Simulation summary

At the r²SCAN level, a Zn atom (bonded to 4 O; 3.03 Å from the defect) at interstitial H (charge +1; as a hydroxyl; nearest metals In at 2.4 Å, In at 2.6 Å, Zn at 2.8 Å, Zn at 2.8 Å and Ga at 2.8 Å) in amorphous InGaZnO4 (cooled at 270 K/ps) (remark: not checked against measurements; a learned potential made the glass; without the cell's charged background, about 0.2 eV higher per unit of positive charge; with the core hole its sign may differ) shows a ΔE$_{B}$(Zn 1s, initial state) with respect to the pristine-film Zn average of 0.03 eV and a Zn 1s binding energy shift in the initial-state approximation, relative to the same atom without the defect of 0.10 eV.